{"formula": "hafnium silicon titanium oxide glass (Si/(Hf+Si+Ti) = 0.27, Ti/(Hf+Si+Ti) = 0.06)", "xc": "r2SCAN+rVV10", "remark": "a learned potential made the glass", "mean Z*_Hf [e]": 4.84, "mean Z*_O [e]": -2.24, "mean Z*_Si [e]": 3.59, "mean Z*_Ti [e]": 4.50}
{"formula": "SnGeGaOx glass (Sn:Ge:Ga = 79:16:5)", "xc": "r2SCAN+rVV10", "remark": "a learned potential made the glass; this method failed its lab check; its conductivities tend to be low", "Allen–Feldman thermal conductivity κAF at T = 100 K [W/mK]": 0.417, "Allen–Feldman thermal conductivity κAF at T = 150 K [W/mK]": 0.557, "Allen–Feldman thermal conductivity κAF at T = 200 K [W/mK]": 0.654, "Allen–Feldman thermal conductivity κAF at T = 250 K [W/mK]": 0.723, "Allen–Feldman thermal conductivity κAF at T = 400 K [W/mK]": 0.832, "Allen–Feldman thermal conductivity κAF at T = 500 K [W/mK]": 0.866}